Task: estimate the the study of a molecule's splitting in DFT (r2SCAN, on a path from the gas that only a learned potential relaxed) result for the (20-1) surface of La$_{3}$Pd$_{7}$Ge$_{4}$ (C2/m) (remark: on the Pd side of (20−1)).
Answer: energy barrier for dissociating gaseous H$_{2}$S on the surface (r²SCAN) 0.00 eV

Q: What does r2SCAN give for the (114) surface of ZrAl3-type Pd$_{3}$In (I4/mmm) (remark: on (114), with the saddle 0.66 eV below the gas)?
A: The energy barrier for dissociating gaseous H$_{2}$S on the surface (r²SCAN) is 0.00 eV.

Task: estimate the the study of a molecule's splitting in DFT (r2SCAN, on a path from the gas that only a learned potential relaxed) result for the (210) surface of LuPdGa (Pnma) (remark: on (210)).
Answer: energy barrier for dissociating gaseous H$_{2}$S on the surface (r²SCAN) 0.00 eV

Q: What does the study of a molecule's splitting in DFT (r2SCAN, on a path from the gas that only a learned potential relaxed) give for the (111) surface of Ni$_{20}$Zn$_{3}$B$_{6}$ (Fm-3m) (remark: on the Ni6Zn side of (111))?
A: The energy barrier for dissociating gaseous H$_{2}$S on the surface (r²SCAN) is 0.00 eV.

Task: estimate the the study of a molecule's splitting in DFT (r2SCAN, on a path from the gas that only a learned potential relaxed) result for the (0001) surface of D024 TiPd3 (P63/mmc) (remark: on the second side of (0001)).
Answer: energy barrier for dissociating gaseous H$_{2}$S on the surface (r²SCAN) 0.00 eV

Task: estimate the r2SCAN result for the (109) surface of Fe$_{5}$Pt$_{4}$ (I4/mmm) (remark: on (109), with the saddle 0.44 eV below the gas).
Answer: energy barrier for dissociating gaseous H$_{2}$S on the surface (r²SCAN) 0.00 eV

Q: What does r2SCAN give for the (121) surface of Sc$_{3}$Ni$_{4}$Si$_{4}$ (Immm) (remark: on (121), with the saddle 0.66 eV below the gas)?
A: The energy barrier for dissociating gaseous H$_{2}$S on the surface (r²SCAN) is 0.00 eV.

Task: estimate the r2SCAN result for the (010) surface of NdNiGa$_{4}$ (Cmcm) (remark: on (010), with the saddle 0.58 eV below the gas).
Answer: energy barrier for dissociating gaseous H$_{2}$S on the surface (r²SCAN) 0.00 eV

Q: What does r2SCAN give for the (100) surface of Pd3Sb (Pmma) (remark: on the second side of (100), with the saddle 0.39 eV below the gas)?
A: The energy barrier for dissociating gaseous H$_{2}$S on the surface (r²SCAN) is 0.00 eV.

Task: estimate the r2SCAN result for the (102) surface of Pd$_{13}$Zn$_{3}$ (I4/mmm) (remark: on (102), with the saddle 0.76 eV below the gas).
Answer: energy barrier for dissociating gaseous H$_{2}$S on the surface (r²SCAN) 0.00 eV

Task: estimate the r2SCAN result for the (011) surface of Pd2PtP (Pnma) (remark: on (011), with the saddle 0.33 eV below the gas).
Answer: energy barrier for dissociating gaseous H$_{2}$S on the surface (r²SCAN) 0.00 eV

Q: What does r2SCAN give for the (110) surface of NiPdSi2 (Pmc21) (remark: on (110), with the saddle 0.36 eV below the gas)?
A: The energy barrier for dissociating gaseous H$_{2}$S on the surface (r²SCAN) is 0.00 eV.

Task: estimate the r2SCAN result for the (001) surface of Pt$_{7}$SnSi$_{2}$ (I4/mmm) (remark: on the Pt side of (001), with the saddle 0.89 eV below the gas).
Answer: energy barrier for dissociating gaseous H$_{2}$S on the surface (r²SCAN) 0.00 eV

Task: estimate the r2SCAN result for the (0001) surface of Pd$_{2}$In$_{2}$Ga (P-3m1) (remark: on (0001), with the saddle 0.01 eV below the gas).
Answer: energy barrier for dissociating gaseous H$_{2}$S on the surface (r²SCAN) 0.00 eV

Q: What does r2SCAN give for the (010) surface of NdNiAl4 (Cmcm) (remark: on (010), with the saddle 0.60 eV below the gas)?
A: The energy barrier for dissociating gaseous H$_{2}$S on the surface (r²SCAN) is 0.00 eV.

Q: What does r2SCAN give for the (121) surface of FePt$_{4}$ (I4/m) (remark: on (121))?
A: The energy barrier for dissociating gaseous H$_{2}$S on the surface (r²SCAN) is 0.00 eV.

Q: What does r2SCAN give for the (0001) surface of Sr$_{3}$Pd$_{7}$B$_{2}$ (R-3m) (remark: on (0001), with the saddle 0.57 eV below the gas)?
A: The energy barrier for dissociating gaseous H$_{2}$S on the surface (r²SCAN) is 0.00 eV.

Q: What does r2SCAN give for the (110) surface of Pd$_{4}$Au$_{3}$Zn (P4/mmm) (remark: on the Pd2AuZn side of (110), with the saddle 0.61 eV below the gas)?
A: The energy barrier for dissociating gaseous H$_{2}$S on the surface (r²SCAN) is 0.00 eV.

Q: What does the study of a molecule's splitting in DFT (r2SCAN, on a path from the gas that only a learned potential relaxed) give for the (113) surface of Co$_{3}$Ni$_{8}$ (C2/m) (remark: on (113))?
A: The energy barrier for dissociating gaseous H$_{2}$S on the surface (r²SCAN) is 0.00 eV.

Task: estimate the the study of a molecule's splitting in DFT (r2SCAN, on a path from the gas that only a learned potential relaxed) result for the (11-21) surface of Ni$_{6}$Si$_{2}$B (P-62m) (remark: on the NiB side of (11−21)).
Answer: energy barrier for dissociating gaseous H$_{2}$S on the surface (r²SCAN) 0.00 eV

Q: What does r2SCAN give for the (301) surface of Pd$_{8}$Bi (I4/mmm) (remark: on (301), with the saddle 0.71 eV below the gas)?
A: The energy barrier for dissociating gaseous H$_{2}$S on the surface (r²SCAN) is 0.00 eV.

Task: estimate the the study of a molecule's splitting in DFT (r2SCAN, on a path from the gas that only a learned potential relaxed) result for the (121) surface of Sr3Pd4In4 (Immm) (remark: on (121)).
Answer: energy barrier for dissociating gaseous H$_{2}$S on the surface (r²SCAN) 0.00 eV

Task: estimate the r2SCAN result for the (131) surface of YNiSi$_{2}$ (Cmcm) (remark: on (131), with the saddle 0.58 eV below the gas).
Answer: energy barrier for dissociating gaseous H$_{2}$S on the surface (r²SCAN) 0.00 eV

Task: estimate the r2SCAN result for the (101) surface of α-Pt$_{2}$Si (remark: on (101), with the saddle 0.02 eV below the gas).
Answer: energy barrier for dissociating gaseous H$_{2}$S on the surface (r²SCAN) 0.00 eV